Computed values

monoclinic Fe2Ni2Pt3 (#8), (010) plane strained biaxially by -3%, remaining dimensions unchanged; DFT-PBEsol; electronic DOS in a window of about ±0.2 eV centered on the Fermi energy: 1.013 states/eV per atom; degree of spin polarisation around EF: -38.16 %; highest spin moment of any atom: 2.803 Bohr magnetons; energy difference ΔE with respect to the unstrained lattice: 45.54 meV atom⁻¹; average in-plane normal stress (+ tensile, − compressive): -19.34 GPa
Sr2ZnO3 (P-3m1), on the lattice of Ca2ZnO3; DFT (LDA); G_VRH: 73.75 GPa; Hill-averaged Young's modulus: 200.6 GPa; elastic constant C11: 307.2 GPa; elastic constant C12: 206.2 GPa; elastic constant C13: 202.4 GPa